Compound; Space group; System; Functional; Calculated E_g [eV]; measured
quaternary Heusler MnCoNiSn; F-43m; +1% biaxial strain in the (001) plane; r2SCAN meta-GGA; 0.0; -
CePt5; P6/mmm; -; PBEsol+SOC; 0.0; band gap 0 eV (a metal, no gap)